| formula | system | functional | remark | result |
|---|---|---|---|---|
| Ru(0001) with one fcc-bound H atom per top-layer Ru atom | Si atom (bonded to H and N, and to 3 Ru of the surface) of intact adsorbed SiH3(NEt2), surface concentration Γ = 0.99 nm⁻² | PBEsol ΔSCF on r²SCAN+rVV10 geometries | its lab check passed, but had no case like this | binding energy of the Si 2p3/2 photoemission line (zero at the Fermi level, calibrated using one measured line) 100.39 eV |
| clean Si0.5Ge0.5(100)-p(2×2) with buckled dimers | surface Si atom (bonded to 3 Ge, and to Br of the adsorbate; 0.5 Å below the adsorbate-free surface's top heavy atom) beside reacted HBr (split into Br (on Si) and H (on Ge)), surface concentration Γ = 0.82 nm⁻² | r²SCAN ΔSCF on r²SCAN+rVV10 geometries | its lab check passed, but had no case like this; one random arrangement of the alloy; other products may be lower | Si 2p3/2 BE (vs. E_vac of the adsorbate-free surface, one-point calibration to experiment) 104.91 eV; EB(Si 2p3/2) − EB(substrate Si 2p3/2) 0.70 eV; initial-state component of the Si 2p3/2 binding energy shift with respect to the substrate line 0.56 eV; final-state relaxation term in BE(Si 2p3/2) − BE(substrate Si 2p3/2) 0.14 eV |
| clean β-Ga2O3(010) slab | Si atom (in Cl2HSi; bonded to H and 2 Cl, and to O of the surface) of reacted SiHCl3 (split into Cl2HSi (on Ga and O) and Cl (on Ga)), surface concentration Γ = 0.73 nm⁻² | r²SCAN ΔSCF on r²SCAN+rVV10 geometries | its lab check passed, but had no case like this; the surface is metastable, as it has a lower form; other products may be lower | Si 2p3/2 BE (vs. E_vac of the adsorbate-free surface, one-point calibration to experiment) 109.15 eV |
| bare hexagonal La2O3(0001) | Si atom (bonded to 3 C and Cl) of intact adsorbed SiMe3Cl, coverage 0.83 per nm² | r²SCAN ΔSCF on r²SCAN+rVV10 geometries | its lab check passed, but had no case like this; at best metastable, as a reacted form is lower; a little less sure, as it converged slowly | Si 2p3/2 BE (vs. E_vac of the adsorbate-free surface, one-point calibration to experiment) 106.43 eV |